Crystal; Symmetry; Case; Theory; Remark; Result
(101) surface of α-cristobalite SiO2 with 4.9 Q³ silanols/nm²; -; "gain peak (mostly the O-H stretch of hydrogen-bonded OH bonded to Si; the higher in wavenumber of 2 such) in the infrared difference spectrum (after less before, reacting groups only, field normal to the surface, 20 cm-1 line width) of the step O-SiH3* + H2O → O-SiH2(OH)* + H2 (earlier: SiH3(NiPr2) binds at O-H and loses NiPr2 as HNiPr2), slab model with a cell area of 1.6 nm²"; r²SCAN+rVV10; "such values missed their lab check in r2SCAN+rVV10; the product may have lower forms"; harmonic wavenumber 3600 cm^-1
pristine Ru(0001); -; "C atom (bonded to 3 H and C; one of 2 alike) of intact adsorbed SiMe3(NEt2), θ = 0.99 nm⁻²"; PBEsol ΔSCF on r²SCAN+rVV10 geometries; "its lab check passed, but had no case like this; the hole is probably overscreened in this small cell; a charge-transfer final state, so the main line may lie higher"; Fermi-referenced C 1s XPS binding energy calibrated to a single measured peak 285.28 eV
amorphous In-Ga-Zn oxide (In:Ga:Zn = 3:1:2); -; "Ga atom (bonded to 4 O; 3.03 Å from the defect) at interstitial H (charge -1; as a hydroxyl; nearest metals Zn at 2.4 Å, Zn at 2.4 Å, In at 2.6 Å, In at 2.7 Å and In at 2.9 Å)"; LAK on r²SCAN geometries; "such values missed their lab check; a learned potential made the glass; the structure isn't a minimum in HSE06; it may ionize in a larger cell; metals trap two of the electrons, and in HSE06 such forms are almost never as stable as charge +1; includes a lasting rearrangement of the glass; the sign means little, as η is near 1"; ⁷¹Ga QCC (C_Q) -11.4 MHz
ruthenium aluminide (RuAl); Pm-3m; freestanding 0.21-nm-thick (110)-oriented thin film, 1 ML, T = 300 K, I ∥ [001]; DFT-r2SCAN; "not checked against measurements; magnetic here, unlike the bulk, perhaps spuriously"; "width-normalized ballistic conductance at ΔE_F = -0.2 eV 3.45 G₀/nm; width-normalized ballistic conductance at ΔE_F = -0.1 eV 3.39 G₀/nm; width-normalized ballistic conductance at ΔE_F = +0.1 eV 3.30 G₀/nm; width-normalized ballistic conductance at ΔE_F = +0.2 eV 3.18 G₀/nm"
pristine Mo(110); -; Cl atom (bonded to Si) of intact adsorbed Si(nPr)Cl3, θ = 0.89 nm⁻²; PBEsol ΔSCF on r²SCAN+rVV10 geometries; "its lab check passed, but had no case like this; at best metastable, as a reacted form is lower; the hole is probably overscreened in this small cell; a charge-transfer final state, so the main line may lie higher"; Fermi-referenced Cl 2p3/2 XPS binding energy calibrated to a single measured peak 200.63 eV
4H-silicon carbide; P63mc; fluorine in an interstitial position paired with fluorine in an interstitial position (F(i)–F(i)), 4H polytype, charge 0, C1 symmetry, local vibrational mode: the highest of 2, mainly a stretch of Si-F, in a phonon gap; PBEsol at r²SCAN's lattice; its lab check passed, but had no case like this; harmonic wavenumber 679 cm^-1
2H-molybdenum diselenide; P63/mmc; tin replacing selenium (SnSe); DD-RSH-CAM; -; "ZPL (e⁻ capture at q = 0) 0.76 eV; relaxation energy E_rel (electron capture, initial charge 0) 0.12 eV; mean phonon energy of the q → q − 1 electron-capture transition with q = 0 22 meV; lower limit on the Huang–Rhys factor for electron capture by a center of charge 0 5.6; classical barrier for nonradiative electron capture in the 0 charge state 0.81 eV; vertical emission energy for radiative electron capture by the 0 state 0.63 eV"
tantalum nitride (TaN); P-6m2; silver diffusion by exchange with a vacancy, substituting for N, as a complex with a vacant N site; DFT-r2SCAN; "this method missed its lab check; may not be converged with the cell's size; an upper bound"; E_a for diffusion at constant c_v 2.84 eV
Si-terminated CoSi2(111) with an adlayer of N(CH3)2; -; periodic surface cell of 1.12 square nanometres; RPBE//rev-vdW-DF2; "not checked against measurements; the surface itself rearranges; a forced packing, past saturation"; ΔE_f per adsorbate at θ = 8.1 nm⁻² (ref. CH4(g), NH3(g), H2(g)) 4.65 eV
antipolar o-Hf0.5Zr0.5O2 (Pbca) with Ti substituted at 37.5% of the cation sites; -; zero external stress, random alloy modelled by one Ti12Hf10Zr10O64 SQS; DFT-PBEsol; not checked against measurements; "smallest of the three pseudocubic lattice parameters 4.881 Å; intermediate pseudocubic lattice parameter 4.961 Å; longest pseudocubic lattice parameter 5.131 Å"
InGaZnO4 (amorphous, quench rate = 270 K/ps); -; "O atom (neighbours Ga at 1.89 Å (which has 3 O), Zn at 2.03 Å (4 O), Ga at 2.10 Å (5 O), In at 2.28 Å (6 O); 2.68 Å from the defect) at an O vacancy (charge +1; the missing O was bonded to 1 In, 1 Ga and 2 Zn; nearest metals Ga at 1.7 Å, In at 2.4 Å, Zn at 2.4 Å, Zn at 2.9 Å and Zn at 3.4 Å)"; HSE06 on r²SCAN geometries; "a learned potential made the glass; the structure isn't a minimum in HSE06; this form is never the stable one in HSE06"; "local s spin magnetization inside the PAW sphere 0.005 electrons; atomic p spin population (PAW sphere) 0.045 electrons"
the gas-phase ion-pair formation e⁻ + AlFCl → AlCl⁺ + F⁻ + e⁻; -; -; CCSD(T)//ωB97X-D3(BJ); not checked against measurements; minimum energy thermochemically required for the reaction at 0 K 10.54 eV